{"compound": "InAlSb2", "space_group": "R3m", "system": "(11-20) surface, 6.8 Å film", "method": "DFT-PBE", "ionization potential [eV]": 4.77}
{"compound": "In2NP", "space_group": "Pmn2_1, no. 31", "system": "(1 0 0) surface, slab thickness = 3.8 Å", "method": "DFT-PBEsol", "ionization potential [eV]": 5.47}
{"compound": "wurtzite AlAs", "space_group": "P6_3mc, no. 186", "system": "(10-10) surface, slab thickness = 10.5 Å", "expt.": "AlAs (F-43m): ionisation energy = 6 eV", "method": "rSCAN", "ionization potential [eV]": 5.65}
{"compound": "ordered HgSe0.5Te0.5", "space_group": "P3m1, no. 156", "system": "(11-20) surface, slab thickness = 8.8 Å", "method": "DFT (LDA)", "ionization potential [eV]": 5.36}
{"compound": "Na2TeO3", "space_group": "Pma2, no. 28", "system": "(1 0 0) surface, slab thickness = 21.2 Å", "method": "DFT-PBE", "ionization potential [eV]": 4.18}
{"compound": "B2NP", "space_group": "R3m, no. 160", "system": "(11-20) surface, slab thickness = 7.2 Å", "method": "DFT-PBE", "ionization potential [eV]": 4.99}
{"compound": "Al3PAs2", "space_group": "Cc, no. 9", "system": "(0 1 0) surface, slab thickness = 17.9 Å", "method": "DFT-PBE", "ionization potential [eV]": 5.54}
{"compound": "Bi2O2Se", "space_group": "I4/mmm", "system": "(101) surface, 7.4 Å film", "expt.": "Bi2O2Se (I4/mmm): ionisation energy = 5.1 eV (n-type, valence band level)", "method": "DFT-PBEsol", "ionization potential [eV]": 4.78}